compound  space group  case  theory  remark  result
zinc-blende Ge0.5Si0.5  -  Ta replacing Ge, ordered structure, charge state -1, 2 unpaired electrons, free-carrier scattering neglected, defect concentration 1 × 10²⁰ cm⁻³  HSE06 (partly with r²SCAN force constants) + T-matrix and Boltzmann transport  the same calculation in r2SCAN missed its lab check on dopants that give free carriers; leaves out scattering by the defect's spin or reorientation; from a small supercell, whose images affect the defect strongly; the real, disordered material conducts heat much less well  mean phonon-defect scattering rate (0.5 THz) 0.056 ns⁻¹; mean phonon-defect scattering rate (1 THz) 1.1 ns⁻¹; mean phonon-defect scattering rate (1.5 THz) 10 ns⁻¹; mean phonon-defect scattering rate (2 THz) 210 ns⁻¹; mean phonon-defect scattering rate (3 THz) 140 ns⁻¹; mean phonon-defect scattering rate (4 THz) 81 ns⁻¹
Ru(0001) (clean surface)  -  C atom (bonded to 3 H and C; one of 2 alike) of intact adsorbed acetone, areal coverage of 0.99 per square nanometer  r²SCAN ΔSCF on r²SCAN+rVV10 geometries  not checked against measurements  core-level C 1s binding-energy shift (relative to C bonded to 3 H and C in gaseous acetone, after adding the adsorbate-free surface's work function) -1.67 eV; initial-state part of the C 1s shift (relative to C bonded to 3 H and C in gaseous acetone, after adding the adsorbate-free surface's work function) 0.96 eV; final-state (screening) part of the C 1s shift (relative to C bonded to 3 H and C in gaseous acetone, after adding the adsorbate-free surface's work function) -2.63 eV
Hf_Al defect in the topmost plane of the Al-terminated (110) surface of Al3Ti  -  -  rev-vdW-DF2  this method missed its lab check on pure metals  substitution energy (Hf taken from solid Hf, Al returned to solid Al) 1.32 eV; segregation energy (from the like site 5.4 Å deep, negative if this site is favored) 0.18 eV
single Y adatom on free-standing graphene with a divacancy whose reconstruction gives three five-membered and three seven-membered rings  -  -  r²SCAN+rVV10  not checked against measurements; an electronic state is unsure  barrier to pass through the sheet from where it lands 6.23 eV
O-site N dopant in amorphous InGaZnO (In/Ga/Zn = 1/1/2)  -  for E_F at the conduction band minimum and ½N2 and ½O2 reservoirs, at the oxygen site formerly bound to zinc at 1.92 and 1.95 Å and indium at 2.11 Å  DD-PBE0  a learned potential made the glass; not checked against measurements, and a related check on crystals missed; one site in one model  formation energy (charge -1) 3.55 eV
O dangling bond (backed by one Si) with added CH3 near the interface of SiO2 on Si(001)  -  z = 4.0 Å into amorphous SiO2, with z = 0 at interface 1  HSE06  one site in one model; shallow levels aren't counted; a lower structure may be missing  stable charge across the gap of Si 0.00 e
Al  Fm-3m  Ti-F pair (Ti on Al's site and F off-centre on a vacant Al site), 108-site supercell, 4.34 Å apart, on lattice sites 4.88 Å apart, sharing 1 host neighbour, F beside 3 Al  r²SCAN  -  change in the relaxation volume on pairing 0.5 Å³; largest displacement of a host atom 0.17 Å; Bader charge of Ti 0.92 e; shortest Ti-Al distance 2.71 Å; displacement of Ti off the lattice site 0.02 Å; Bader charge of F -1.05 e
(OH + H)/Ge(100)-(2×1) with one pair on every dimer and all pairs oriented alike along the row  -  band of the Ge-O stretch of OH bonded to Ge (2 modes per cell) at the reacting site before the step O-H* + HfCl4 → O-HfCl3* + HCl, lateral cell size 1.3 nm²  PBEsol  -  mean length of the stretching bonds 1.807 Å
interstitial oxygen in amorphous Ga2O3  -  at a site where it relaxes in charge state 0 to a peroxide ion, with O–Ga bonds of 1.89 and 2.02 Å on one O and 1.88 and 2.05 Å on the other  HSE06 (relaxed in HSE06)  a learned potential made the glass; not checked against measurements, and a related check on crystals missed; the RPA puts such levels lower in energy; one site in one model  transition level below conduction band (0/-2) 1.73 eV
short-circuited metal-ferroelectric-metal capacitor of P4mm BaTiO3(001) with RuO2-terminated SrRuO3(001) as the metal  -  17-cation-layer film, BaO termination, biaxial epitaxial strain of -3%, SrRuO3 (cubic perovskite) strained to the film lattice, abrupt monodomain model, polarization pointing from the first layer to the last  r²SCAN+rVV10  not checked against measurements  mean cation Bader charge in cation plane 7 1.56 e; mean cation Bader charge in cation plane 8 2.28 e; mean cation Bader charge in cation plane 9 1.56 e; mean cation Bader charge in cation plane 10 2.28 e; mean cation Bader charge in cation plane 11 1.56 e; mean cation Bader charge in cation plane 12 2.28 e
Si-I  -  substitutional C dopant neighboring an interstitial H atom, q = -1, C3v  PBEsol at r²SCAN's lattice  -  bond length C-H (at the defect, 64-site cell, one k-point) 1.154 Å
unimolecular decomposition of isolated Mo(PF3)⁺ to PF3 and Mo⁺  -  -  ωB97M-V//ωB97X-D3(BJ)  not checked against measurements  dissociation energy at 0 K 0.92 eV
gas-phase dissociative ionization e⁻ + Se(vinyl)Cl → SeCl⁺ + C2H3 + 2 e⁻  -  -  CCSD(T)//ωB97X-D3(BJ)  not checked against measurements  thermochemical threshold energy at 0 K 12.36 eV
PSG with a 1:8 P:Si atomic ratio (modeled as Si32P4O74)  -  reaction P-O + NH3 → P-NH2 + H-O of one molecule with one P-O bond, single reaction site chosen for low E_product, 1.58 Å bond, first shell of attacked P: 4 O, of leaving O: 1 P and 1 Si, θ(P–O–Si) = 147°  PBE0-D3(BJ) on r²SCAN+rVV10 geometries  barely checked against measurements; the glass is a bond-switching model; probably about 0.2 eV too low, to judge by coupled cluster on molecules; the highest of 2 saddles; the H passes by way of another atom; a higher saddle may lie on the way  transition-state energy (relative to the free gas and the empty glass) 1.14 eV
polar orthorhombic (Pca21) HfO2 with Ce on 6.25% of the cation sites  -  clamped to the polar phase's (111) plane at -2% biaxial strain, in its own lowest orientation, one quasi-random Hf30Ce2O64 cell  PBEsol  not checked against measurements  shortest edge of the pseudocubic cell 5.022 Å; middle edge of the pseudocubic cell 5.040 Å; longest edge of the pseudocubic cell 5.197 Å
GaSb  F-43m  Mg_Ga at the (110) APB, net charge -1 e  HSE06 on r²SCAN geometries (VASP)  not checked against measurements  segregation energy (on the site nearest the fault plane, negative if bound) 0.463 eV; segregation energy (on the lowest site near the fault, negative if bound) -0.032 eV